1. Co3(C2O4)(SeO3)2 (space group #12), at 600 kelvin: r²SCAN+U phonon frequency at which cumulative κ_lat reaches 50% of the total 55 cm-1, phonon frequency at which cumulative κ_lat reaches 90% of the total 168 cm-1
2. LaAgSe2 (space group #14): r²SCAN+rVV10 formation energy -1.5 eV atom⁻¹
3. Ga3AlO6 (space group #2), free carriers (electrons): HSE06 + SOC thermoelectric power at room temperature and a carrier density of 1e+18 cm⁻³ -343 μV K⁻¹, thermoelectric power at room temperature and a carrier density of 1e+19 cm⁻³ -159 μV K⁻¹, thermoelectric power at room temperature and a carrier density of 1e+20 cm⁻³ -44 μV K⁻¹
4. GaSbO4 (space group #109): r²SCAN maximum longitudinal piezoelectric coefficient e_33* 0.11 C/m2, maximum d_33 over all directions 0.3 pC/N, maximum shear piezoelectric response d_shear 0.2 pC/N, unsigned hydrostatic piezo coefficient d_h 0.2 pC/N, maximum longitudinal g coefficient 3.0 mV m/N, square of the maximum thickness-mode electromechanical coupling factor 0.0 %
5. BaSnS2 (space group #6), at 300 kelvin: r²SCAN+rVV10 κ_lat (a axis) 2.4 W/(m K), κ_L along b 3.1 W/(m K), c-axis phonon thermal conductivity k_ph 2.8 W/(m K)
6. Ca2V3O8 (space group #12), at 300 kelvin: r²SCAN+U median mean free path (MFP) of heat-conducting phonons 32 nm, median phonon group velocity (heat-carrying modes) 3.8 km s⁻¹, κ-weighted median phonon relaxation time 6.8 ps
7. Sr3BiAlO6 (space group #14): r²SCAN mean phonon frequency ⟨ω⟩ for Sr atoms 149 cm-1, mean phonon frequency ⟨ω⟩ for Bi atoms 112 cm-1, mean phonon frequency ⟨ω⟩ for Al atoms 430 cm-1, mean phonon frequency ⟨ω⟩ for O atoms 380 cm-1
8. SrRh2As2 (space group #14): GGA-PBEsol plasma energy ħω_p 2.4 eV, root-mean-square Fermi velocity 0.37 ×10⁶ m/s, density of states at the Fermi level for both spins 0.31 per eV per atom, EPC constant λ 0.31, transport EPC parameter 0.33, energy below which phonons contribute 50% of the transport coupling constant λ_tr 13 meV